Calculated properties

## amorphous InGaZnO$_4$ quenched at 270 K/ps, O atom (bonded to 1 In, 1 Ga and 2 Zn; 3.82 Å from the defect) at an O vacancy (charge 0; the missing O was bonded to 2 In and 1 Zn; nearest metals Zn at 1.7 Å, In at 1.9 Å, In at 2.4 Å, Zn at 2.9 Å and Zn at 3.1 Å)
HSE06 on r2SCAN geometries results
remark: such values missed their lab check; a learned potential made the glass
oxygen-17 quadrupolar coupling C_Q: 3.30 MHz